DFT results

We ran r2SCAN+D3 on glassy Si7Sb10Te83 (remark: a learned potential made the glass) and found that its formation energy per atom (ΔEf) is 0.068 eV per atom.